Simulation summary

HfScSi2 (Amm2, #38) by r²SCAN → Wulff shape elongation 1.09, flatness of the equilibrium crystal shape 1.09, percentage of total facet area from the dominant form in the equilibrium morphology 65.6 %, mean surface energy of the equilibrium morphology 1.58 J/m^2, formation energy of a 5 nm nanoparticle -0.618 eV per atom, sphericity Ψ of the equilibrium particle shape 0.90
VInO2 (C2/m, #12) by r²SCAN → Wulff shape elongation 1.13, flatness of the equilibrium crystal shape 1.53, percentage of total facet area from the dominant form in the equilibrium morphology 27 %, mean surface energy of the equilibrium morphology 0.66 J/m^2, formation energy of a 5 nm nanoparticle -1.923 eV per atom, sphericity Ψ of the equilibrium particle shape 0.89
Y4AsSe3 (I4/mmm) by r²SCAN → Wulff shape elongation 1, flatness of the equilibrium crystal shape 1.04, mean surface energy of the equilibrium morphology 0.62 J/m^2, formation energy of a 5 nm nanoparticle -1.863 eV per atom, sphericity Ψ of the equilibrium particle shape 0.81, area fraction of {001} facets in the Wulff shape 34.1 %
Ti4FeCoS8 (P-1, #2) by r²SCAN → Wulff shape elongation 1.04, flatness of the equilibrium crystal shape 1.337, mean surface energy of the equilibrium morphology 0.56 J/m^2, formation energy of a 5 nm nanoparticle -1.253 eV per atom, sphericity Ψ of the equilibrium particle shape 0.86
Sn3MgBa3 (C2/m, #12) by r²SCAN+rVV10 → Wulff shape elongation 1.07, flatness of the equilibrium crystal shape 1.474, percentage of total facet area from the dominant form in the equilibrium morphology 34 %, mean surface energy of the equilibrium morphology 0.61 J/m^2, formation energy of a 5 nm nanoparticle -0.591 eV per atom, sphericity Ψ of the equilibrium particle shape 0.90
SnAlTi6 (P-6m2, #187) by r²SCAN+rVV10 → Wulff shape elongation 1.04, flatness of the equilibrium crystal shape 1, mean surface energy of the equilibrium morphology 2.149 J/m^2, formation energy of a 5 nm nanoparticle -0.023 eV per atom, sphericity Ψ of the equilibrium particle shape 0.96
Cu2MgSiS4 (I-42m) by r²SCAN+rVV10 (remark: with most of the surface rearranged) → Wulff shape elongation 1, flatness of the equilibrium crystal shape 1.31, percentage of total facet area from the dominant form in the equilibrium morphology 28 %, mean surface energy of the equilibrium morphology 0.772 J/m^2, formation energy of a 5 nm nanoparticle -0.734 eV per atom, sphericity Ψ of the equilibrium particle shape 0.95
InZr8 (I4/mmm, #139) by r²SCAN+rVV10 → Wulff shape elongation 1.02, flatness of the equilibrium crystal shape 1, percentage of total facet area from the dominant form in the equilibrium morphology 36 %, mean surface energy of the equilibrium morphology 1.84 J/m^2, formation energy of a 5 nm nanoparticle 0.228 eV per atom, sphericity Ψ of the equilibrium particle shape 0.96